Simulation summary

With r2SCAN+rVV10, we obtain for the (110) surface of CdBe4Te5 (Imm2) (remark: may be polar) a surface energy γ of 0.57 J m-2.

With r²SCAN, we obtain for the (11$\bar{2}$2) face of alpha-MnTe (remark: may be polar) a surface energy γ of 0.71 J m-2.

With r²SCAN, we obtain for the (110) face of Cu$_{2}$Ti$_{2}$GeSi (No. 129) a surface energy γ of 1.74 J m-2.

Calculations on the (114) face of copper aluminum tin arsenide (CuAlSn$_{2}$As$_{4}$) (No. 121) with r²SCAN yield a surface energy γ of 0.81 J m-2.

With r²SCAN, we obtain for the (001) face of chromium gold silicide (Cr$_{3}$Au$_{2}$Si$_{6}$) (No. 71) (NM calculation) a surface energy γ of 0.97 J m-2.

Calculations on the (102) surface of chalcopyrite BeSiN2 (I-42d) with r²SCAN yield a surface energy γ of 2.85 J m-2.

With r²SCAN, we obtain for the (011) face of barium gallium selenide (BaGa$_{2}$Se$_{4}$) (No. 66) a surface energy γ of 0.26 J m-2.

With r2SCAN+rVV10, we obtain for the (112) surface of Zr2Si (I4/mcm) a surface energy γ of 2.37 J m-2.